DFT results

(101)-oriented α-cristobalite SiO2 with 4.9 × 10¹⁴ surface OCH3 groups/cm², Ga atom (in C2H6Ga; bonded to 2 C, and to O of the surface) of reacted GaMe3 (split into C2H6Ga (on O) and C2H6 (with CH3 from the slab, with no bond to the surface)), at a coverage of 0.61/nm²; r2SCAN+rVV10 (remark: other products may be lower); d(Ga–C): 1.95 angstrom; Ga–O bond length to the surface: 1.84 angstrom; height above the topmost non-hydrogen atom of the adsorbate-free surface: 0.1 angstrom